DFT results

Within r2SCAN meta-GGA, Hf3AlN [Cmcm] is found to have a heat of formation of -1.05 eV atom⁻¹.

NaTi2Cl6 [P-31m, no. 162] was studied in SCAN (remark: doubtful: it includes the strain energy of another functional's geometry), where its heat of formation equals -1.94 eV atom⁻¹.

Within r2SCAN meta-GGA, Tl2MnSiTe4 [I-42m, no. 121] is found to have a heat of formation of -0.38 eV atom⁻¹.

KCaSn2O6 [Cmmm, no. 65] was studied in SevenNet-0 (machine-learned potential), where its heat of formation equals -1.77 eV atom⁻¹.

Ti3Ru2Al [P4/mmm, no. 123] was studied in r²SCAN+rVV10, where its heat of formation equals -0.66 eV atom⁻¹.

Within DFT (PBEsol), CoNiW2P4 [P-3m1, no. 164] is found to have a heat of formation of -0.60 eV atom⁻¹.

MgNbPt2 [P4/mmm, no. 123] was studied in DFT (PBEsol), where its heat of formation equals -0.76 eV atom⁻¹.

Within RPA@PBEsol, TaIr [Pm-3m, no. 221] (remark: doubtful: it includes the strain energy of another functional's geometry) is found to have a heat of formation of -0.30 eV atom⁻¹.

K2TiBr4I2 [C2/m, no. 12] was studied in PET-OMat-S (machine-learned potential), where its heat of formation equals -1.47 eV atom⁻¹.

Within PET-OMat-S (machine-learned potential), AgInS2 [Pna21] is found to have a heat of formation of -0.45 eV atom⁻¹.

Within HSE06 hybrid DFT, Sr2ScIn3O8 [R-3m, no. 166] is found to have a heat of formation of -2.34 eV atom⁻¹.

Sr4GeSeI2 [P2/m] was studied in DFT (PBEsol), where its heat of formation equals -1.46 eV atom⁻¹.

Co4AgCu [Amm2, no. 38] was studied in r2SCAN meta-GGA, where its heat of formation equals 0.25 eV atom⁻¹.

NiPtAgCuTi4 [Pmm2, no. 25] was studied in DFT (PBEsol), where its heat of formation equals -0.24 eV atom⁻¹.

Pb2BO3Br [P321, no. 150] was studied in AM05, where its heat of formation equals -1.61 eV atom⁻¹.

CAl4Br6O [R3m, no. 160] was studied in HSE06+D3(BJ), where its heat of formation equals -0.81 eV atom⁻¹.

CaCuSbTe3 [P21/m, no. 11] was studied in DFT (PBEsol), where its heat of formation equals -0.55 eV atom⁻¹.

Mg4Pt3In [P4/mmm, no. 123] was studied in AM05 (remark: doubtful: it includes the strain energy of another functional's geometry), where its heat of formation equals -0.61 eV atom⁻¹.

SnGe3C2 [P3m1, no. 156] was studied in PET-OMat-S (machine-learned potential), where its heat of formation equals 0.62 eV atom⁻¹.

Within DFT (PBEsol), Hf2Pd3Au4 [C2/m, no. 12] is found to have a heat of formation of -0.64 eV atom⁻¹.

Mo3Se2Te4 [P-6m2, no. 187] was studied in r2SCAN meta-GGA (remark: doubtful: it includes the strain energy of another functional's geometry), where its heat of formation equals -0.41 eV atom⁻¹.

Within optB88-vdW, ScPb2TaO6 [P4/mcc, no. 124] (remark: doubtful: it includes the strain energy of another functional's geometry) is found to have a heat of formation of -2.71 eV atom⁻¹.

Measurements on ZnSiP2 (I-42d) find a formation enthalpy of -123.9 kJ/mol. Within r²SCAN+D3(BJ), chalcopyrite zinc silicon diphosphide (remark: doubtful: it includes the strain energy of another functional's geometry) is found to have a heat of formation of -0.40 eV atom⁻¹.

Within r2SCAN meta-GGA, Rb2NbBr6 [Fm-3m, no. 225] is found to have a heat of formation of -1.63 eV atom⁻¹.